Computed values

| Crystal | Case | Method | Remark | Rh 3d5/2 XPS peak position on a Fermi-referenced binding-energy scale calibrated with one measured line [eV] | ΔE_B(Rh 3d5/2) relative to the substrate line [eV] |
|---|---|---|---|---|---|
| uncovered (111) face of rhodium | surface Rh atom (bonded to 9 Rh, and to Ta of the adsorbate; 0.1 Å below the adsorbate-free surface's top heavy atom) beside intact adsorbed TaCl5, 1.01 nm⁻² coverage | PBEsol ΔSCF on r²SCAN+rVV10 geometries | its lab check passed, but had no case like this | 306.97 | -0.25 |